{"compound": "Ta(110) on a brookite-structured TiO2(001) substrate", "method": "r2SCAN+rVV10 with HSE06 band edges", "electron Schottky barrier [eV]": 0.406}
{"compound": "Fm-3m PbSe(110) on I-42d CuAlS2(110)", "method": "r2SCAN+rVV10", "work of separation W_sep [J m-2]": 0.647, "shortest film–substrate distance [Å]": 2.42, "interface dipole [eV]": -1.23}
{"compound": "Nb5B6(010) (Cmmm)/AlAs(110) (F-43m) interface", "method": "r2SCAN+rVV10", "remark": "this method failed a lab check: work of separation", "work of separation W_sep [J m-2]": 2.88}
{"compound": "Au(111) (Fm-3m) on a CdSe(0001)A (P6_3mc) substrate", "method": "r2SCAN+rVV10 with HSE06 band edges", "remark": "this method failed a lab check: a barrier's change between two metals on one substrate", "electron Schottky barrier [eV]": 0.502, "hole Schottky barrier [eV]": 0.955, "measured": "Au on CdSe: Schottky barrier for electrons = 0.49 eV (300 K)"}
{"compound": "Rh(111) on Al2O3(01−12) (corundum structure)", "method": "r2SCAN+rVV10", "metal–substrate distance [Å]": 2.06}
{"compound": "Ca3VN3(100) (Cmcm)/In2O3(100) (Ia-3) interface", "method": "r2SCAN+rVV10", "shortest film–substrate distance [Å]": 2.17}
{"compound": "vertical LaOI/In2Se3-oct heterostructure of monolayers", "method": "r2SCAN+rVV10 with HSE06 band edges", "remark": "this method failed a lab check: barrier for holes", "VBO (In2Se3-oct − LaOI) [eV]": 0.116}
{"compound": "Sn(110) (I4_1/amd)/CuGaS2(110) (I-42d) interface", "method": "r2SCAN+rVV10", "shortest film–substrate distance [Å]": 2.60, "interface dipole [eV]": -0.508}
{"compound": "MoSi2(110)/single-layer PdSe2 junction", "method": "r2SCAN+rVV10", "remark": "the sheet didn't stay whole", "W_ad (unrelaxed) [J m-2]": 2.12, "interlayer spacing at the contact [Å]": 2.59, "work function Φ of the contact [eV]": 4.17, "change in E_vac after adding the 2D layer [eV]": 0.780}
{"compound": "PbZrO3(001) (Pbam)/MgSe(100) (Fm-3m) interface", "method": "r2SCAN+rVV10", "work of separation W_sep [J m-2]": 0.827, "shortest film–substrate distance [Å]": 2.12, "interface dipole [eV]": -1.02}
{"compound": "NbN(10-11) (P-6m2)/Ru5Si3(110) (Pbam) interface", "method": "r2SCAN+rVV10", "work of separation W_sep [J m-2]": 4.70, "shortest film–substrate distance [Å]": 2.13, "work function difference (NbN minus Ru5Si3) [eV]": -1.01}
{"compound": "RhTe(10-10) (P6_3/mmc) on an InN(11-20) (P6_3mc) substrate", "method": "r2SCAN+rVV10 with HSE06 band edges", "remark": "this method failed a lab check: a barrier's change between two metals on one substrate", "electron Schottky barrier [eV]": -0.641, "hole Schottky barrier [eV]": 1.33}
{"compound": "Fm-3m NaCl(100) on P-3m1 Ba3MgNb2O9(01-11)", "method": "r2SCAN+rVV10", "work of separation W_sep [J m-2]": 1.07, "shortest film–substrate distance [Å]": 2.47, "interface dipole [eV]": 0.256}
{"compound": "V3Sn(111) (Pm-3n)/Ru(0001) (P6_3/mmc) interface", "method": "r2SCAN+rVV10", "work of separation W_sep [J m-2]": 5.18, "shortest film–substrate distance [Å]": 2.35, "work function difference (V3Sn minus Ru) [eV]": -1.11}
{"compound": "junction between InGaAs (56.25% In) and In0.5625Al0.25Ga0.1875As grown on InAs(001)", "method": "HSE06 with spin–orbit coupling", "CBO (In0.5625Al0.25Ga0.1875As − In0.5625Ga0.4375As) [eV]": 0.250, "VBO (In0.5625Ga0.4375As − In0.5625Al0.25Ga0.1875As) [eV]": 0.151, "calculated band gap E_g of In0.5625Ga0.4375As [eV]": 0.208, "calculated band gap E_g of In0.5625Al0.25Ga0.1875As [eV]": 0.609}
{"compound": "P-31m BaSb2O6(10-11) on R-3m KNdS2(0001)", "method": "r2SCAN+rVV10 with HSE06 band edges", "remark": "4f levels left out", "VBO (BaSb2O6 − KNdS2) [eV]": -4.27, "CBO (BaSb2O6 − KNdS2) [eV]": -2.48}